Simulation summary

Hf2Cd in I4/mmm, on the lattice of Hf2Sb
functional: r2SCAN+SOC
density of states N(E) averaged over approximately EF ± 0.2 eV: 0.901 states/eV per atom
average band velocity magnitude at EF: 3.827 10⁵ m/s

ZrTiW4 in F-43m
functional: LAK
density of states N(E) averaged over approximately EF ± 0.2 eV: 0.365 states/eV per atom

MgVGe in P4/nmm, at 2 GPa
functional: LDA
density of states N(E) averaged over approximately EF ± 0.2 eV: 0.502 states/eV per atom

linzhiite (FeSi2), -2% uniaxial strain along [001]
functional: LAK
density of states N(E) averaged over approximately EF ± 0.2 eV: 0.368 states/eV per atom
average band velocity magnitude at EF: 2.628 10⁵ m/s
energy difference ΔE with respect to the unstrained lattice: 7.276 meV per atom
applied uniaxial stress (σ > 0 for tension): -9.496 GPa